With r2SCAN-D4//ωB97X-D3(BJ), we obtain for the gas-phase dissociative electron attachment e⁻ + IrOCl3 → IrOCl2⁻ + Cl (remark: not checked against measurements) a minimum energy thermochemically required for the reaction at 0 K of -0.39 eV. With B2GP-PLYP-D3(BJ)//ωB97X-D3(BJ), we obtain for the gas-phase dissociative ionization e⁻ + NbCl5(PH3) → NbCl5 + PH3⁺ + 2 e⁻ (remark: not checked against measurements) a minimum energy thermochemically required for the reaction at 0 K of 10.38 eV. Calculations on electron-attachment-induced SiH₃ loss from gas-phase AsH₂(SiH₃) giving AsH₂⁻ with CCSD(T)//ωB97X-D3(BJ) (remark: not checked against measurements) yield a minimum energy thermochemically required for the reaction at 0 K of 1.49 eV. Calculations on the gas-phase dissociative ionization e⁻ + imidazole → C3H3N2 (SMILES C1=CN=C[N]1) + H⁺ + 2 e⁻ with CCSD(T)//ωB97X-D3(BJ) yield a minimum energy thermochemically required for the reaction at 0 K of 17.67 eV. With r2SCAN-D4//ωB97X-D3(BJ), we obtain for the gas-phase dissociative electron attachment e⁻ + WH2Cl4 → WHCl4⁻ + H (remark: not checked against measurements) a minimum energy thermochemically required for the reaction at 0 K of -0.86 eV. Calculations on neutral loss of SH on electron ionization of gaseous V(SH)₄ (products: V(SH)₃⁺ + SH + 2 e⁻) with B2GP-PLYP-D3(BJ)//ωB97X-D3(BJ) (remark: not checked against measurements; spin-contaminated) yield a minimum energy thermochemically required for the reaction at 0 K of 11.14 eV. Calculations on the gas-phase dissociative electron attachment e⁻ + SnClI → SnI⁻ + Cl with r2SCAN-D4//ωB97X-D3(BJ) (remark: not checked against measurements) yield a minimum energy thermochemically required for the reaction at 0 K of 2.27 eV. Calculations on the gas-phase ion-pair formation e⁻ + InMeF2 → InMeF⁺ + F⁻ + e⁻ with B2GP-PLYP-D3(BJ)//ωB97X-D3(BJ) (remark: not checked against measurements) yield a minimum energy thermochemically required for the reaction at 0 K of 8.54 eV. Calculations on the gas-phase EI fragmentation pathway Si(SiH₃)F₂ + e⁻ → Si(SiH₃)F + F⁺ + 2e⁻ with PBE0-D3(BJ)//ωB97X-D3(BJ) (remark: not checked against measurements) yield a minimum energy thermochemically required for the reaction at 0 K of 22.84 eV. With B2GP-PLYP-D3(BJ)//ωB97X-D3(BJ), we obtain for Si(O)H₂⁺ formation from gas-phase SiH₃O (e⁻ + SiH₃O → Si(O)H₂⁺ + H + 2e⁻) (parent molecule: siloxy radical) (remark: not checked against measurements) a minimum energy thermochemically required for the reaction at 0 K of 11.68 eV. With r2SCAN-D4//ωB97X-D3(BJ), we obtain for the gas-phase dissociative electron attachment e⁻ + PH2(SiMe3) → PH(SiMe3) + H⁻ (remark: not checked against measurements) a minimum energy thermochemically required for the reaction at 0 K of 2.67 eV. Calculations on gas-phase dissociative attachment (e + C₅F₁₀O → CF₃⁻ + CF₃CFC(O)CF₃) (parent molecule: perfluoro(3-methyl-2-butanone)) with PBE0-D3(BJ)//ωB97X-D3(BJ) (remark: not checked against measurements) yield a minimum energy thermochemically required for the reaction at 0 K of 1.55 eV. Calculations on the gas-phase ion-pair formation e⁻ + ZnMe(hmds) → ZnMe⁺ + hmds⁻ + e⁻ (hmds: bis(trimethylsilyl)amido) with r2SCAN-D4//ωB97X-D3(BJ) (remark: not checked against measurements) yield a minimum energy thermochemically required for the reaction at 0 K of 8.87 eV. With ωB97M-V//ωB97X-D3(BJ), we obtain for the gas-phase EI fragmentation pathway Co(O)H₂ + e⁻ → CoH₂ + O⁺ + 2e⁻ (remark: not checked against measurements; unsure, as CCSD(T) disagrees; the double hybrid and the other functionals disagree; a species has a lower, rearranged form; the neutral has a lower form) a minimum energy thermochemically required for the reaction at 0 K of 16.47 eV. With CCSD(T)//ωB97X-D3(BJ), we obtain for the gas-phase EI fragmentation pathway TaF₃Cl + e⁻ → TaF₃ + Cl⁺ + 2e⁻ (remark: not checked against measurements) a minimum energy thermochemically required for the reaction at 0 K of 16.91 eV. With ωB97M-V//ωB97X-D3(BJ), we obtain for dissociative electron capture by gaseous HfCl₄ to give HfCl₃⁻ and atomic chlorine (remark: not checked against measurements) a minimum energy thermochemically required for the reaction at 0 K of 3.89 eV. Calculations on neutral loss of OAc on electron ionization of gaseous Co(OAc)₂ (products: Co(OAc)⁺ + OAc + 2 e⁻) with r2SCAN-D4//ωB97X-D3(BJ) (remark: not checked against measurements) yield a minimum energy thermochemically required for the reaction at 0 K of 11.82 eV. Calculations on the gas-phase dissociative electron attachment e⁻ + 1,3,5-C6H3F3 → C6H2F3 (SMILES Fc1[c]c(F)cc(F)c1) + H⁻ (parent molecule: 1,3,5-trifluorobenzene) with CCSD(T)//ωB97X-D3(BJ) (remark: not checked against measurements) yield a minimum energy thermochemically required for the reaction at 0 K of 4.35 eV. Calculations on SiCl(CO)⁺ formation from gas-phase SiCl₂(CO) (e⁻ + SiCl₂(CO) → SiCl(CO)⁺ + Cl + 2e⁻) with r2SCAN-D4//ωB97X-D3(BJ) (remark: not checked against measurements) yield a minimum energy thermochemically required for the reaction at 0 K of 11.39 eV. Calculations on the gas-phase ion-pair formation e⁻ + BCl3(SMe2) → BCl2(SMe2)⁺ + Cl⁻ + e⁻ with r2SCAN-D4//ωB97X-D3(BJ) (remark: not checked against measurements) yield a minimum energy thermochemically required for the reaction at 0 K of 6.68 eV. With PBE0-D3(BJ)//ωB97X-D3(BJ), we obtain for Nb(OH)₂⁺ formation from gas-phase NbO(OH)₂ (e⁻ + NbO(OH)₂ → Nb(OH)₂⁺ + O + 2e⁻) (remark: not checked against measurements) a minimum energy thermochemically required for the reaction at 0 K of 14.17 eV. Calculations on the gas-phase ion-pair formation e⁻ + AlH(SiMe3) → Al(SiMe3)⁺ + H⁻ + e⁻ with ωB97M-V//ωB97X-D3(BJ) (remark: not checked against measurements) yield a minimum energy thermochemically required for the reaction at 0 K of 7.93 eV. Calculations on the gas-phase ion-pair formation e⁻ + GeCl2(PMe3) → GeCl(PMe3)⁺ + Cl⁻ + e⁻ with B2GP-PLYP-D3(BJ)//ωB97X-D3(BJ) (remark: not checked against measurements) yield a minimum energy thermochemically required for the reaction at 0 K of 6.47 eV. Calculations on the gas-phase dissociative ionization e⁻ + SiF4(thf) → SiF3(thf) + F⁺ + 2 e⁻ (thf: tetrahydrofuran) with ωB97M-V//ωB97X-D3(BJ) (remark: not checked against measurements) yield a minimum energy thermochemically required for the reaction at 0 K of 24.33 eV.